DFT results

Task: estimate the rev-vdW-DF2 + harmonic transition-state theory result for outward N diffusion at the Si/Ti-terminated (131) facet of C54-TiSi2 (axes a < b < c, the most weakly bound atom of an adsorbed layer of 5.4 N atoms/nm² (4 per cell), with the others left on the surface, from its most stable site 2.15 to 4.3 Å deep to that up to 2.15 Å deep) (remark: not checked against measurements).
Answer: log10 of the rate constant in s⁻¹ (200 °C) -0.3, log10 of the rate constant in s⁻¹ (300 °C) 2.1 and log10 of the rate constant in s⁻¹ (400 °C) 3.7

Task: estimate the BEEF-vdW + harmonic transition-state theory on rescaled rev-vdW-DF2 geometries and vibrations result for near-surface F diffusion into the Si-terminated PtSi(011) slab (b<a<c axes, the most weakly bound of 4 adsorbed F atoms per cell (5.1 atoms/nm²), the others staying on the surface, from the minimum-energy site at the surface to the minimum-energy site in the 0–2.37 Å depth range) (remark: not checked against measurements; the saddle leads to a state with a displaced host atom).
Answer: log10 of the rate constant in s⁻¹ (200 °C) -35.7, log10 of the rate constant in s⁻¹ (300 °C) -27.4 and log10 of the rate constant in s⁻¹ (400 °C) -21.5

Task: estimate the transition-state theory on r²SCAN+rVV10 result for the reaction Si-CH3 + CH3OH → Si-OCH3 + CH4 of one molecule with one Si-CH3 bond in porous OSG low-k dielectric (SiCOH) with Si:CH3 = 3:2 (represented by Si27C18O45H54) (scission of one 1.85 Å bond chosen for its low-energy product, with 3 O and 1 C around the attacked silicon and 3 H and 1 Si around the leaving carbon, whose other bonds lie 111°, 111° and 112° from it) (remark: not checked against measurements; the glass is a bond-switching model; may be several orders of magnitude too high; no tunnelling or back reaction).
Answer: log10 of the rate constant in s⁻¹ (once the molecule is beside the bond, 25 °C) -24.4 and log10 of the rate per bond in s⁻¹ (in equilibrium with the gas at 1 bar, 25 °C) -25.2

Q: What does transition-state theory on r²SCAN+rVV10 give for the reaction Si-H + HBr → Si-Br + H2 of one molecule with one Si-H bond in non-crystalline SiCN hydrogenated to 21 at.% H (cell formula Si46N32C26H28) (at one 1.49 Å bond picked for a low transition state, with the attacked Si bonded to H at 1.49, N at 1.81, C at 1.94 and C at 2.13 Å, and the leaving H to 1 Si) (remark: not checked against measurements; the glass is a bond-switching model; this glass's gap and easiest reactions may be those of defects; may be several orders of magnitude too high; the highest of 2 saddles; no tunnelling or back reaction)?
A: The log10 of the rate constant in s⁻¹ (once the molecule is beside the bond, 25 °C) is 3.6 and the log10 of the rate per bond in s⁻¹ (in equilibrium with the gas at 1 bar, 25 °C) is 3.6.

Task: estimate the RPBE + harmonic transition-state theory on rescaled rev-vdW-DF2 geometries and vibrations result for outward B diffusion at Ru(10-10) (1.4 B atoms/nm², from the lowest-energy site at a depth of 2.15–4.3 Å to the lowest-energy site within 2.15 Å below the surface) (remark: not checked against measurements).
Answer: log10 of the rate constant in s⁻¹ (200 °C) -6.4, log10 of the rate constant in s⁻¹ (300 °C) -3.0 and log10 of the rate constant in s⁻¹ (400 °C) -0.6

Task: estimate the RPBE + harmonic transition-state theory on rescaled rev-vdW-DF2 geometries and vibrations result for inward diffusion of S at the Si-terminated hexagonal MoSi2(10-11) surface (1.4 S atoms/nm², from its most stable site on the surface to that up to 2.15 Å deep) (remark: not checked against measurements; the saddle leads to a state with a displaced host atom).
Answer: log10 of the rate constant in s⁻¹ (200 °C) -44.5, log10 of the rate constant in s⁻¹ (300 °C) -34.5 and log10 of the rate constant in s⁻¹ (400 °C) -27.5

Task: estimate the transition-state theory on r²SCAN+rVV10 result for the reaction Si-CH3 + H2S → Si-SH + CH4 of one molecule with one Si-CH3 bond in hydrogenated amorphous silicon carbide (SiC:H) with 42% H (modelled as Si40C44H60) (at one 1.85 Å bond picked for a low transition state, with the attacked Si bonded to 4 C, and the leaving C to 3 H and 1 Si at angles of 105°, 111° and 116° to the bond) (remark: not checked against measurements; the glass is a bond-switching model; may be several orders of magnitude too high; no tunnelling or back reaction).
Answer: log10 of the rate constant in s⁻¹ (once the molecule is beside the bond, 25 °C) -17.6 and log10 of the rate per bond in s⁻¹ (in equilibrium with the gas at 1 bar, 25 °C) -28.3

Task: estimate the transition-state theory on r²SCAN+rVV10 result for the reaction Si-Si + NH3 → Si-NH2 + H-Si of one molecule with one Si-Si bond in silicon-rich amorphous SiN:H containing 13 at.% hydrogen (modeled as Si52N56H16) (at one 2.37 Å bond picked as typical, with the attacked Si bonded to 2 N and 2 Si, and the leaving Si to 1 H, 2 N and 1 Si at angles of 100°, 114° and 119° to the bond) (remark: not checked against measurements; the glass is a bond-switching model; other bonds change too; may be several orders of magnitude too high; the highest of 2 saddles; a higher saddle may lie on the way; no tunnelling or back reaction).
Answer: log10 of the rate constant in s⁻¹ (once the molecule is beside the bond, 25 °C) -45.2 and log10 of the rate per bond in s⁻¹ (in equilibrium with the gas at 1 bar, 25 °C) -45.2

Q: What does transition-state theory on r²SCAN+rVV10 give for the reaction Ge-Ge + H2O → Ge-OH + H-Ge of one molecule with one Ge-Ge bond in amorphous phase of GeSe (one typical bond, r = 2.47 Å, attacked Ge with CN_Se = 2 and CN_Ge = 2, leaving Ge with CN_Se = 2 and CN_Ge = 2, leaving-atom angles to the bond 91°/102°/151°) (remark: not checked against measurements; a learned potential made the glass; may be several orders of magnitude too high; no tunnelling or back reaction)?
A: The log10 of the rate constant in s⁻¹ (once the molecule is beside the bond, 25 °C) is -26.5 and the log10 of the rate per bond in s⁻¹ (in equilibrium with the gas at 1 bar, 25 °C) is -26.5.

Task: estimate the RPBE + harmonic transition-state theory on rescaled rev-vdW-DF2 geometries and vibrations result for outward diffusion of O at the Si-terminated ZrSi2(021) surface (axes c < a < b, the most weakly bound atom of an adsorbed layer of 4.9 O atoms/nm² (3 per cell), with the others left on the surface, from its most stable site up to 2.58 Å deep to that on the surface) (remark: not checked against measurements).
Answer: log10 of the rate constant in s⁻¹ (200 °C) 5.8, log10 of the rate constant in s⁻¹ (300 °C) 7.1 and log10 of the rate constant in s⁻¹ (400 °C) 7.9

Task: estimate the transition-state theory on r²SCAN+rVV10 result for the reaction Si-O + H2 → Si-H + H-O of one molecule with one Si-O bond in amorphous phase of Hf2Si2O5N2 (at one 1.63 Å bond picked for a low product, with the attacked Si bonded to 1 O and 3 N, and the leaving O to 1 Si and 2 Hf at angles of 123° and 126° to the bond) (remark: not checked against measurements; a learned potential made the glass; the search is unsure in glasses with a metal; the highest of 2 saddles; a higher saddle may lie on the way; no tunnelling or back reaction).
Answer: log10 of the rate constant in s⁻¹ (once the molecule is beside the bond, 400 °C) -16.7, log10 of the rate per bond in s⁻¹ (in equilibrium with the gas at 1 bar, 400 °C) -21.1, log10 of the rate constant in s⁻¹ (once the molecule is beside the bond, 900 °C) -4.7 and log10 of the rate per bond in s⁻¹ (in equilibrium with the gas at 1 bar, 900 °C) -9.4

Task: estimate the transition-state theory on PBE0-D3(BJ) with Lindemann falloff result for the gas-phase reaction CH2CHNCCH2 → CH2CNH + C2H2 (remark: the same calculation in ωB97M-V missed its lab check on main-group rates).
Answer: log10 of the rate constant in s⁻¹ (300 °C, in 100 Pa of N2) -18.4

Task: estimate the rev-vdW-DF2 + harmonic transition-state theory result for inward diffusion of N at the Al-terminated Al3Ti(110) surface (the most weakly bound atom of an adsorbed layer of 5.7 N atoms/nm² (4 per cell), with the others left on the surface, from its most stable site up to 2.15 Å deep to that 2.15 to 5 Å deep) (remark: not checked against measurements; a lower route may have been missed).
Answer: log10 of the rate constant in s⁻¹ (200 °C) 1.6, log10 of the rate constant in s⁻¹ (300 °C) 3.6 and log10 of the rate constant in s⁻¹ (400 °C) 5.0

Task: estimate the transition-state theory on r²SCAN+rVV10 result for the reaction Si-O + CH3OH → Si-OCH3 + H-O of one molecule with one Si-O bond in amorphous SiOCN containing 11 atomic percent hydrogen (modeled as Si40O40N18C10H14) (one representative site, d(Si–O) = 1.6 Å, ∠Si–O–Si = 120°, attacked Si bound to 3 O + 1 C, leaving O to 2 Si) (remark: not checked against measurements; the glass is a bond-switching model; may be several orders of magnitude too high; rough, as the saddle's unstable mode wasn't resolved; the attacked bond doesn't fully break; a higher saddle may lie on the way; no tunnelling or back reaction).
Answer: log10 of the rate constant in s⁻¹ (once the molecule is beside the bond, 25 °C) -39.0 and log10 of the rate per bond in s⁻¹ (in equilibrium with the gas at 1 bar, 25 °C) -39.0

Task: estimate the BEEF-vdW + harmonic transition-state theory on rescaled rev-vdW-DF2 geometries and vibrations result for near-surface diffusion of B deeper into Co/Si-terminated CoSi2(110) (B coverage 1.2 × 10¹⁴ cm⁻², on-surface → subsurface (to 2.15 Å depth), lowest-energy site for each) (remark: not checked against measurements).
Answer: log10 of the rate constant in s⁻¹ (200 °C) 8.9, log10 of the rate constant in s⁻¹ (300 °C) 9.6 and log10 of the rate constant in s⁻¹ (400 °C) 10.2

Q: What does BEEF-vdW + harmonic transition-state theory on rescaled rev-vdW-DF2 geometries and vibrations give for O out-diffusion at the Ni/Si-terminated NiSi(010) surface (lattice parameters b < a < c, adsorbed O at 10.4 atoms/nm² (6 per cell), the weakest-bound one taken from its lowest-energy site up to 2.15 Å deep to its lowest-energy surface site, others left on the surface) (remark: not checked against measurements; a whole plane shifted sideways, so it may depend on the slab's size; metastable, as a structure with another adatom moved lies lower)?
A: The log10 of the rate constant in s⁻¹ (200 °C) is 1.4, the log10 of the rate constant in s⁻¹ (300 °C) is 3.4 and the log10 of the rate constant in s⁻¹ (400 °C) is 4.9.

Task: estimate the r²SCAN+rVV10 + harmonic transition-state theory on rescaled rev-vdW-DF2 geometries and vibrations result for N penetration into Rh(100) (5.2 nitrogen adatoms per square nanometer (3 per cell), all left on the surface but the most weakly bound, which moves from its best buried site no deeper than 2.15 Å to its best site 2.15 to 4.3 Å deep) (remark: not checked against measurements).
Answer: log10 of the rate constant in s⁻¹ (200 °C) -8.0, log10 of the rate constant in s⁻¹ (300 °C) -4.3 and log10 of the rate constant in s⁻¹ (400 °C) -1.7

Task: estimate the BEEF-vdW + harmonic transition-state theory on rescaled rev-vdW-DF2 geometries and vibrations result for near-surface C diffusion into the Al-terminated Al3Ta(110) slab (1.4 C atoms/nm², from the lowest-energy site within 2.15 Å below the surface to the lowest-energy site at a depth of 2.15–5 Å) (remark: not checked against measurements; a whole plane shifted sideways, so it may depend on the slab's size; a lower route may have been missed).
Answer: log10 of the rate constant in s⁻¹ (200 °C) -13.2, log10 of the rate constant in s⁻¹ (300 °C) -8.6 and log10 of the rate constant in s⁻¹ (400 °C) -5.3

Task: estimate the transition-state theory on r²SCAN+rVV10 result for the reaction W-O + HBr → W-Br + H-O of one molecule with one W-O bond in amorphous phase of WO3 (one bond chosen as representative, 1.91 Å long, coordination 5 O at the attacked W and 2 W at the leaving O, angle at that O 108°) (remark: not checked against measurements; a learned potential made the glass; its cells are open ones, with large voids; the search is unsure in glasses with a metal; the attacked bond doesn't fully break; no tunnelling or back reaction).
Answer: log10 of the rate constant in s⁻¹ (once the molecule is beside the bond, 400 °C) 7.0, log10 of the rate per bond in s⁻¹ (in equilibrium with the gas at 1 bar, 400 °C) 4.0, log10 of the rate constant in s⁻¹ (once the molecule is beside the bond, 900 °C) 9.4 and log10 of the rate per bond in s⁻¹ (in equilibrium with the gas at 1 bar, 900 °C) 4.8

Task: estimate the RPBE + harmonic transition-state theory on rescaled rev-vdW-DF2 geometries and vibrations result for inward migration of B at the Si-terminated t-WSi2(112) surface (1.2 B atoms/nm², from the lowest-energy site within 2.15 Å below the surface to the lowest-energy site at a depth of 2.15–4.3 Å) (remark: not checked against measurements; a lower route may have been missed; the saddle leads to a state with a displaced host atom).
Answer: log10 of the rate constant in s⁻¹ (200 °C) 0.9, log10 of the rate constant in s⁻¹ (300 °C) 3.0 and log10 of the rate constant in s⁻¹ (400 °C) 4.5

Task: estimate the BEEF-vdW + harmonic transition-state theory on rescaled rev-vdW-DF2 geometries and vibrations result for O out-diffusion at the Si/Ti-terminated Ti5Si3(0001) surface (O adlayer at 10.4 at./nm² (5 at./cell), only the most weakly held atom starting below the surface, from its energetically preferred site within a depth of 2.15 Å to its preferred surface site) (remark: not checked against measurements; the saddle leads to a state with another adatom moved).
Answer: log10 of the rate constant in s⁻¹ (200 °C) -12.4, log10 of the rate constant in s⁻¹ (300 °C) -8.0 and log10 of the rate constant in s⁻¹ (400 °C) -4.9

Q: What does transition-state theory on r²SCAN+rVV10 give for the reaction Hf-O + CH3OH → Hf-OCH3 + H-O of one molecule with one Hf-O bond in amorphous phase of HfSiO4 (at one 1.98 Å bond in a linkage with Hf–O–Si angle 142°, chosen for a low saddle-point energy, nearest neighbours 6 O for the attacked Hf and 1 Si plus 1 Hf for the leaving O) (remark: not checked against measurements; a learned potential made the glass; other bonds change too; may be several orders of magnitude too high; the search is unsure in glasses with a metal; the attacked bond doesn't fully break; a higher saddle may lie on the way; no tunnelling or back reaction)?
A: The log10 of the rate constant in s⁻¹ (once the molecule is beside the bond, 25 °C) is 8.3 and the log10 of the rate per bond in s⁻¹ (in equilibrium with the gas at 1 bar, 25 °C) is 8.3.

Q: What does transition-state theory on r²SCAN+rVV10 give for the reaction La-O + H2 → La-H + H-O of one molecule with one La-O bond in amorphous phase of La2O3 (one typical reaction site, bond length 2.31 Å, first shell of the attacked La: 5 O, of the leaving O: 4 La at 98°, 103° and 124° to the bond) (remark: not checked against measurements; a learned potential made the glass; other bonds change too; may be several orders of magnitude too high; the search is unsure in glasses with a metal; the attacked bond doesn't fully break; no tunnelling or back reaction)?
A: The log10 of the rate constant in s⁻¹ (once the molecule is beside the bond, 25 °C) is 10.0 and the log10 of the rate per bond in s⁻¹ (in equilibrium with the gas at 1 bar, 25 °C) is -7.9.

Task: estimate the transition-state theory on r²SCAN+rVV10 result for the reaction Sn-O + NH3 → Sn-NH2 + H-O of one molecule with one Sn-O bond in amorphous phase of SnO2 (attack at the Sn of one SnO6 unit, 2.04 Å bond picked for low final-state energy, leaving O shared by 2 Sn with a bridging angle of 141°) (remark: not checked against measurements; a learned potential made the glass; other bonds change too; the search is unsure in glasses with a metal; rough, as the saddle's unstable mode wasn't resolved; no tunnelling or back reaction).
Answer: log10 of the rate constant in s⁻¹ (once the molecule is beside the bond, 400 °C) 12.1, log10 of the rate per bond in s⁻¹ (in equilibrium with the gas at 1 bar, 400 °C) 1.0, log10 of the rate constant in s⁻¹ (once the molecule is beside the bond, 900 °C) 12.5 and log10 of the rate per bond in s⁻¹ (in equilibrium with the gas at 1 bar, 900 °C) 2.4

Q: What does RPBE + harmonic transition-state theory on rescaled rev-vdW-DF2 geometries and vibrations give for outward diffusion of O at the N-terminated ε-TaN(10-11) surface (θ_O = 4.8 nm⁻² (4 atoms/cell), least-bound atom, IS: lowest minimum at depth 2.15–4.3 Å, FS: lowest subsurface minimum at depth ≤ 2.15 Å, rest of the adlayer still adsorbed) (remark: not checked against measurements; the saddle leads to a state with a displaced host atom)?
A: The log10 of the rate constant in s⁻¹ (200 °C) is -18.4, the log10 of the rate constant in s⁻¹ (300 °C) is -12.9 and the log10 of the rate constant in s⁻¹ (400 °C) is -9.0.

Q: What does r²SCAN+rVV10 + harmonic transition-state theory on rescaled rev-vdW-DF2 geometries and vibrations give for N out-diffusion at the Co/Si-terminated CoSi(100) surface (from the preferred subsurface site in the top 2.15 Å to the preferred adsorption site, at 1.3 N atoms per nm²) (remark: not checked against measurements; the slab may have a lower magnetic state)?
A: The log10 of the rate constant in s⁻¹ (200 °C) is 5.3, the log10 of the rate constant in s⁻¹ (300 °C) is 6.7 and the log10 of the rate constant in s⁻¹ (400 °C) is 7.6.

Task: estimate the BEEF-vdW + harmonic transition-state theory on rescaled rev-vdW-DF2 geometries and vibrations result for N penetration into Cu(110) (N coverage 1.8 × 10¹⁴ cm⁻², on-surface → subsurface (to 2.15 Å depth), lowest-energy site for each) (remark: the same calculation in rev-vdW-DF2 missed its lab check).
Answer: log10 of the rate constant in s⁻¹ (200 °C) 6.7, log10 of the rate constant in s⁻¹ (300 °C) 7.8 and log10 of the rate constant in s⁻¹ (400 °C) 8.5

Task: estimate the RPBE + harmonic transition-state theory on rescaled rev-vdW-DF2 geometries and vibrations result for outward H diffusion at Mo(111) (the weakest-bound atom of a 15.5 H atoms/nm² adlayer (8 per cell), others kept on the surface, from its most stable site 2.15–4.3 Å deep to its most stable site within 2.15 Å below the surface, tunnelling neglected) (remark: not checked against measurements; the saddle leads to a state with another adatom moved).
Answer: log10 of the rate constant in s⁻¹ (200 °C) 10.9, log10 of the rate constant in s⁻¹ (300 °C) 11.3 and log10 of the rate constant in s⁻¹ (400 °C) 11.6

Task: estimate the rev-vdW-DF2 + harmonic transition-state theory result for near-surface Cl diffusion into the Si-terminated NbSi2(10-12) slab (Cl coverage 1.0 × 10¹⁴ cm⁻², on-surface → subsurface (to 2.15 Å depth), lowest-energy site for each) (remark: not checked against measurements; a host atom moved far off its site; a lower route may have been missed; rough, as the saddle is mainly a motion of other atoms).
Answer: log10 of the rate constant in s⁻¹ (200 °C) -58.8, log10 of the rate constant in s⁻¹ (300 °C) -46.4 and log10 of the rate constant in s⁻¹ (400 °C) -37.6

Task: estimate the transition-state theory on r²SCAN+rVV10 result for the reaction B-N + HBr → B-Br + H-N of one molecule with one B-N bond in amorphous SiBCN containing 8 atomic percent hydrogen (modeled as Si28B24N54C8H10) (attack at B 3-fold coordinated by N, leaving N 3-fold coordinated by B at 96° and 118° to the reacting bond, one 1.47 Å bond chosen for low product energy) (remark: not checked against measurements; the glass is a bond-switching model; this glass's gap and easiest reactions may be those of defects; the attacked bond doesn't fully break; no tunnelling or back reaction).
Answer: log10 of the rate constant in s⁻¹ (once the molecule is beside the bond, 400 °C) 0.7, log10 of the rate per bond in s⁻¹ (in equilibrium with the gas at 1 bar, 400 °C) -3.8, log10 of the rate constant in s⁻¹ (once the molecule is beside the bond, 900 °C) 5.7 and log10 of the rate per bond in s⁻¹ (in equilibrium with the gas at 1 bar, 900 °C) 0.3

Task: estimate the transition-state theory on r²SCAN+rVV10 result for the reaction Zr-O + H2 → Zr-H + H-O of one molecule with one Zr-O bond in amorphous phase of Zr2Al2O7 (one typical site with d(Zr–O) = 2.17 Å, CN(attacked Zr) = 7 O, CN(leaving O) = 1 Al + 2 Zr, angles at O = 97° and 107° to this bond) (remark: not checked against measurements; a learned potential made the glass; other bonds change too; the search is unsure in glasses with a metal; rough, as the saddle's unstable mode wasn't resolved; the attacked bond doesn't fully break; no tunnelling or back reaction).
Answer: log10 of the rate constant in s⁻¹ (once the molecule is beside the bond, 400 °C) -0.5, log10 of the rate per bond in s⁻¹ (in equilibrium with the gas at 1 bar, 400 °C) -11.8, log10 of the rate constant in s⁻¹ (once the molecule is beside the bond, 900 °C) 4.9 and log10 of the rate per bond in s⁻¹ (in equilibrium with the gas at 1 bar, 900 °C) -4.2

Task: estimate the BEEF-vdW + harmonic transition-state theory on rescaled rev-vdW-DF2 geometries and vibrations result for C out-diffusion at the Al/Ru-terminated RuAl(110) surface (from the preferred subsurface site in the top 2.15 Å to the preferred adsorption site, at 1.3 C atoms per nm²) (remark: not checked against measurements).
Answer: log10 of the rate constant in s⁻¹ (200 °C) 7.6, log10 of the rate constant in s⁻¹ (300 °C) 8.6 and log10 of the rate constant in s⁻¹ (400 °C) 9.2